Calculated properties

compound  symmetry  case  functional  remark  result
bixbyite In2O3  Ia-3  interstitial Cl, in the lowest form on its migration path  DFT-HSE06  not checked against measurements  relaxation volume (charge state -1, electron reservoir at the VBM) 23.0 Å³; relaxation volume of the defect with charge -1, electron chemical potential at the CBM 17.1 Å³
bare Pnma-NiSi(010) (b < a, c)  -  MoCl5 adsorbed, 1.13 nm² supercell  r2SCAN+rVV10  not checked against measurements; the slab has a lower form  energy of molecular adsorption, with negative values meaning bound -4.58 eV
amorphous SiO2 with 4.1 OH per nm²  -  surface O atom (bonded to Si, and to W of the adsorbate; 0.4 Å below the adsorbate-free surface's top heavy atom; one of 3 alike) beside the adsorbed product of the step O-H* + (O)2WF4* → (O)3WF3* + HF (earlier: WF6 binds at O-H and loses F as HF, then the grafted group loses F as HF to another O-H), coverage 0.69 per nm²  r2SCAN on r2SCAN+rVV10 geometries  one small patch, and a learned potential made the glass; the surface is metastable, as it has a lower form; the product may have lower forms  ground-state QTAIM charge of O -1.31 e; O Bader charge (core-hole state, incl. hole charge) -0.79 e; highest minus lowest initial-state O 1s core-level shift (CLS) among like atoms 0.36 eV
bare Ru(0001)  -  reaction Ru(EtCp)2 → C14H17Ru* + H* (by C-H scission; Ru(EtCp)2 = bis(ethylcyclopentadienyl)ruthenium) at a full inhibitor layer of diethyl sulfide (bound by Et2S → C2H5S* + C2H5*; 2.5 per nm²), 1.57 nm² cell  r2SCAN+rVV10  an unconfirmed saddle; the inhibitors move aside, over an unknown barrier  d(C–H) of the reacting pair at the TS 1.59 angstrom; d(H–Ru) of the reacting pair at the TS 1.72 angstrom; d(C–Ru) of the reacting pair at the TS 2.15 angstrom
In-Ga-Zn oxide (amorphous, 1:1:4 metal atomic ratio)  -  O atom (bonded to 1 In, 1 Ga and 2 Zn; 3.50 Å from the defect) at interstitial H (charge -1; as a hydroxyl; nearest metals Zn at 2.4 Å, Zn at 2.6 Å, Zn at 2.6 Å, Ga at 2.7 Å and In at 2.7 Å)  DFT-r2SCAN  such values missed their lab check; a learned potential made the glass; the structure isn't a minimum in HSE06; it may ionize in a larger cell; metals trap two of the electrons, and in HSE06 such forms are almost never as stable as charge +1  ¹⁷O NMR quadrupolar coupling parameter C_Q -2.67 MHz; quadrupole asymmetry parameter η 0.23
Mo_2 cluster on the clean TiN(100) surface  -  most stable configuration found, no reaction with the surface  DFT-PBEsol  the same calculation in r2SCAN+rVV10 missed its lab check  per-atom dissociation energy of the supported cluster into isolated adatoms 1.42 eV; adatom detachment energy (one atom, final state an isolated adatom) 2.85 eV; energy per metal atom referenced to the bulk phase of the metal 2.80 eV; mean adsorption energy per atom relative to free atoms (positive = exothermic) 4.32 eV
the gas-phase abstraction AlH(CH3)2 + Cl → AlH(CH2)(CH3) + HCl  -  -  PW6B95-D3(BJ)//ωB97X-D3(BJ)  the same calculation in ωB97M-V missed its lab check on activation energies; the saddle lies below the separated products  enthalpy of the doublet transition state relative to the separated reactants at 298 K -42.6 kJ mol⁻¹
free-standing (111) slab of polar orthorhombic (Pca21) HfO2 with 5 cation layers  -  polar axis along c, 3 HCl adsorbed on each surface per 45 Å² cell  one-shot HSE06 on r2SCAN+rVV10 orbitals and geometries  not checked against measurements; sensitive to the arrangement of H; the k-mesh can miss a band edge  χ (bulk CBM, P⁺ surface) 2.04 eV; χ (bulk CBM, P⁻ surface) 3.73 eV
hydrogen interstitial defect in amorphous In-Ga-Zn oxide of metal composition In:Ga:Zn = 1:4:1  -  avg. over sites  HISS  a learned potential made the glass; not checked against measurements; some of its traps are shallow in r2SCAN, and may ionise in a larger cell  energy of a hydroxyl with two nearby trapped electrons relative to the hydride in charge state -1 -0.23 eV
4H-SiC  P63mc  Al on Si's site, 4H polytype, charge 0, spin 1/2, on the hexagonal site of Si, about C1 symmetry, nucleus: C with 4 Si at 1.88 to 1.90 Å, 3.01 Å from the atom with the most spin  r2SCAN on HSE06 geometries  the cell is far too small for this state; sensitive to the k-mesh  integrated spin magnetization in the atom's Voronoi volume 0.044 electrons
gas-phase dissociative ionization e⁻ + In(tBu)3 → In(tBu)2⁺ + tBu + 2 e⁻  -  -  B2GP-PLYP-D3(BJ)//ωB97X-D3(BJ)  not checked against measurements  thermodynamic threshold energy at 0 K 7.52 eV
clean (0001)-oriented α-Al2O3 surface  -  surface Al atom (bonded to 3 O, and to Cl of the adsorbate; 0.2 Å above the adsorbate-free surface's top heavy atom) beside intact adsorbed SiCl4, surface coverage 0.73 nm⁻²  r2SCAN on r2SCAN+rVV10 geometries  at best metastable, as a reacted form is lower  ground-state QTAIM charge of Al 2.46 e; Al Bader charge (core-hole state, incl. hole charge) 2.88 e
aqueous conversion of [Ca(NO3)(H2O)6]⁺ (distorted dodecahedral, singlet, ligand bound by 2 O) to [Ca(NO3)(H2O)5]⁺ (pentagonal bipyramidal, singlet, ligand bound by 2 O)  -  balanced by liquid water; ligand, in any protonation state: nitrate  ωB97M-V/SMD//B3LYP-D4 with no outer waters  not checked against measurements  standard Gibbs energy change at 25 °C -2.7 kJ mol⁻¹
INT2 for Si–O cleavage by HF in the SiO2 cluster model SiF3-OSi(OH)3 in aqueous solution  -  3 further explicit waters, etchant at 1 mol/L, associative path; at this point: adduct  B3LYP-D4/C-PCM  -  distance between the central Si and the leaving O 1.711 angstrom
W incorporated on the Si sublattice where Si-terminated CoSi2(111) meets β-Si3N4(0001) in a coincidence lattice  -  one solute atom per 0.49 nm², with Si3N4 strained -1.2% and -1.2% to fit a 4:1 surface-cell match at 0° rotation  RPBE  not checked against measurements; an idealized interface, with no sites tried inside the Si3N4  energy of the solute at its most stable segregation site minus that on a substitutional site in bulk CoSi2 -0.08 eV
SiCl2CH3* → CH3* + SiCl2* on Si-terminated tetragonal WSi2(112)  -  -  RPBE//rev-vdW-DF2  not checked against measurements  surface reaction energy ΔE, each adsorbate in its own cell -0.02 eV
isolated system of one neutral tin atom and one neutral osmium atom  -  lowest-energy electronic solution found, head-on encounter, energy as ECM  scalar-relativistic LDA  not checked against measurements  distance of closest approach r0 at E = 300 eV 0.991 angstrom; distance of closest approach r0 at E = 1000 eV 0.746 angstrom; distance of closest approach r0 at E = 3000 eV 0.551 angstrom
reaction Ru(chd)(CO)3(g) + 6 AlH3(N(CH3)3)(g) → RuAl6(s) + C6H6(g) + 6 N(CH3)3(g) + 3 CO(g) + 10 H2(g)  -  chd: 1,3-cyclohexadiene  rev-vdW-DF2  this method missed its lab check, putting depositions too far uphill  reaction energy (electronic) 0.50 eV; ΔG at 200 °C with each gas at 1 bar -7.94 eV; ΔG at 300 °C with each gas at 1 bar -9.54 eV; ΔG at 400 °C with each gas at 1 bar -11.14 eV
the 180° domain wall on (010) in polar orthorhombic (Pca21) ZrO2  -  with the tetragonal pattern kept and the polar layers in register, at +1% biaxial strain across the polar axis  DFT-PBEsol  not checked against measurements  domain wall energy 281.5 mJ/m²; areal energy barrier for the whole domain wall to move by one step, oxygen not leaving its cation tetrahedron 16.6 mJ/m²; polarization step across the wall, oxygen staying in its cation tetrahedron 101.5 μC/cm²
rutile TiO2  -  (111) film strained 25% of the way to the lattice of IrO2, space group C2/m, the ideal rutile cell's axes a ≤ b, single domain at 0 K and fixed strain  r2SCAN+rVV10 with PBEsol's Born charges and ε∞  this method missed its lab check; its symmetry isn't settled; undoped rutile TiO2 comes out much too soft  ΔD/(ε0 ΔE) normal to the film between E = ±1 MV/cm 266; out-of-plane ΔP at 1 MV/cm 23.49 μC/cm²; ESD (1 MV/cm, field normal to film) 9.89 J/cm³
H-covered Si(001)-2×1  -  reaction SiH3CH3(g) + H* → SiH2CH3* + H2(g) (exchange with a surface group; the two bonds swap partners) at a surface Ge atom next to Si, 2.36 nm² cell  HSE06-D3(BJ)//r2SCAN+rVV10 with a CCSD(T) cluster correction  not checked against measurements; a state may be no true minimum  E(adsorbed products before desorption) − E(separated reactants) -0.38 eV; volatile by-product desorption energy 0.03 eV
2H-MoS2 (P63/mmc) with Ta on 2% of the Mo sites (3.7×10²⁰ cm⁻³)  -  bulk layered crystal, periodic array of neutral dopants, at the undoped r2SCAN+rVV10 lattice, no spin-orbit coupling  TASK on r2SCAN+rVV10 geometries  the same calculation in HSE06 missed its lab check  hole optical effective mass (undoped host, same hole concentration, jellium background) 0.753 m_0; bare plasma energy of the undoped host with the same number of holes in jellium 0.822 eV
gaseous AsH  -  name: arsenic monohydride  ωB97X-D3(BJ)  -  vibrational zero-point energy 0.138 eV; vibrational constant ωe 2220 cm-1
free-standing hexagonal BN monolayer with one N atom replaced by Sb  -  -  r2SCAN+rVV10 + spin-orbit coupling  the conduction band edge is a weakly bound state; such values missed their lab check  donor ionization energy (+1/0) 5.58 eV; (0/-1) charge transition level below the CBM 0.33 eV
PSG with a 1:8 P:Si atomic ratio (modeled as Si32P4O74)  -  reaction Si-O + HF → Si-F + H-O of one molecule with one Si-O bond, mean from a sample of 3 typical bonds  PBE0-D3(BJ) on r2SCAN+rVV10 geometries  barely checked against measurements; the glass is a bond-switching model; probably about 0.2 eV too low, to judge by coupled cluster on molecules; at some sites a higher saddle may lie on the way  ETS (vs. free gas + empty glass) 1.33 eV; transition-state energy above the molecule's lowest state beside the bond 1.74 eV
the gas-phase reaction GaH2(SMe) → GaH + MeSH  -  -  transition-state theory on ωB97M(2)//PBE0-D3(BJ)  not checked against measurements  log10 of the high-pressure-limit unimolecular rate constant k∞ in s⁻¹ at 200 °C -12.6; log10 of the high-pressure-limit unimolecular rate constant k∞ in s⁻¹ at 300 °C -8.0; log10 of the high-pressure-limit unimolecular rate constant k∞ in s⁻¹ at 400 °C -4.8
isolated system of one neutral magnesium atom and one neutral aluminum atom  -  lowest-energy electronic solution found, head-on encounter, energy as ECM  scalar-relativistic CCSD(T)  not checked against measurements  distance of closest approach r0 at E = 1 eV 2.154 angstrom; distance of closest approach r0 at E = 3 eV 1.898 angstrom; distance of closest approach r0 at E = 10 eV 1.488 angstrom; distance of closest approach r0 at E = 30 eV 1.103 angstrom; distance of closest approach r0 at E = 100 eV 0.801 angstrom; distance of closest approach r0 at E = 300 eV 0.588 angstrom
clean RuO2(110) surface  -  surface O atom (bonded to 3 Ru; 3.2 Å below the surface's top heavy atom; one of 6 alike)  r2SCAN on r2SCAN+rVV10 geometries  -  ground-state QTAIM charge of O -0.81 e; O Bader charge (core-hole state, incl. hole charge) -0.61 e
diamond-cubic Ge  Fd-3m  S on Ge's site, neutral, 1e20 defects/cm³, 300 K, relaxation-time approximation  r2SCAN + T-matrix and Boltzmann transport  this method missed its lab check; rough, as its electronic state depends on the k-points; sensitive to a small gap between the defect's levels  50% accumulation frequency of the lattice thermal conductivity 1.1 THz; phonon mean-free-path threshold below which 50% of heat conduction occurs 360 nm
CH3C adsorbed on Ni(111)  -  surface cell area 0.85 nm²  optB88-vdW//rev-vdW-DF2  not checked against measurements  mean energy of formation per adsorbate from CH4(g) and H2(g) at 9.4 per nm² 1.59 eV; mean energy of formation per adsorbate from CH4(g) and H2(g) at 10.6 per nm² 1.89 eV
a-HfO2/a-In3GaZn2O8 interface with a nearby oxygen vacancy  -  0.0 Å into the amorphous HfO2 from interface 2, total charge 0, reaction: the O vacancy + H2 → 2 H on its cations  HISS  one path at one site in one model; may include a change elsewhere in the stack; not checked against measurements  energy of the transition state relative to the final state 1.15 eV
melt-quenched amorphous InGaZnO4 (quench rate 3 K/ps)  -  Zn atom (neighbours O at 1.97, 1.97, 2.07 and 2.14 Å; H at 1.70 Å; nearest metal Zn at 2.87 Å; 1.7 Å from the defect) at interstitial H (charge 0; as H on metal; nearest metals Zn at 1.7 Å, Zn at 1.8 Å, Ga at 2.9 Å, Zn at 3.4 Å and Zn at 3.5 Å)  DFT-r2SCAN  a learned potential made the glass; this form is never the stable one in HSE06  s-channel spin population in the atom's projector augmented-wave sphere -0.009 electrons; np↑ − np↓ within the atomic PAW sphere 0.012 electrons; nd↑ − nd↓ in the atom's PAW sphere 0.075 electrons